{"compound": "HfTi2Te6", "space_group": "P-31m, No. 162", "system": "2D sheet, number of layers: 2", "method": "HISS", "work function Φ [eV]": 4.80}
{"compound": "Ga4Al4As7Sb", "space_group": "Cm, No. 8", "system": "In-for-Al substitution (site 4 of 4), 1/8 substitution", "method": "HSE06", "ΔE_sub [eV]": 0.62}
{"compound": "HfTe3", "space_group": "P21/m, No. 11", "system": "Sn-for-Hf substitution, 25% Sn-doped", "method": "rev-vdW-DF2", "electronic density of states near the Fermi level (within about 0.4 eV) [states/eV per atom]": 0.535}
{"compound": "LaPdAlGaGe", "space_group": "C2, No. 5", "method": "r2SCAN", "lattice parameter a [angstrom]": 6.048, "unit-cell edge length b [angstrom]": 10.76, "c-axis lattice parameter [angstrom]": 4.184, "calculated density [g cm⁻³]": 7.004, "average nearest-neighbor distance [angstrom]": 2.671, "mean Ga–neighbor distance (4 nearest neighbors) [angstrom]": 2.569}
{"compound": "fluorite-type UN2", "system": "(111) facet, 9.0 Å thin film", "method": "r2SCAN", "electron affinity [eV]": 4.63}
{"compound": "YPd6Zn5", "system": "(010)-oriented slab, ~12 Å thick ({110} of the parent tetragonal lattice), outermost Pd replaced by Ni", "method": "r2SCAN", "work function Φ [eV]": 4.39}
{"compound": "Hf2PtS3Se3", "space_group": "Cm", "system": "sheet, 2 layers", "method": "rVV10", "energy of cleavage [J m-2]": 0.44}
{"compound": "CoPt4Pd", "space_group": "P4/mmm, No. 123", "method": "PBEsol", "net magnetic moment μ [μB/atom]": 0.49}
{"compound": "MgCu5", "system": "(110)-oriented slab, ~10 Å thick ({311} of the parent cubic lattice), outermost Cu replaced by Ag", "method": "HSE06", "computed band-gap energy [eV]": 0.00}
{"compound": "YRh7", "space_group": "Fm-3m", "system": "neutral Y vacancy, 32-atom cell, Y-rich", "method": "LDA", "remark": "doubtful: it includes the strain energy of another functional's geometry", "ΔEf [eV]": 4.44}
{"compound": "ZrTl2Ga", "space_group": "Fmmm, No. 69", "method": "r2SCAN", "bulk modulus B [GPa]": 80}
{"compound": "Sb2STe2", "system": "2D sheet", "method": "LDA", "remark": "doubtful", "ionization potential [eV]": 5.61}